DFT results

Calculations on diffusion of the pair of substitutional Zn and a vacancy on Al sites along the Σ3 (111)[1-10] symmetric tilt grain boundary in CsCl-type IrAl with RPBE (remark: not checked against measurements) yield a defect formation energy at the boundary minus that of the same defect in bulk IrAl of 1.72 eV.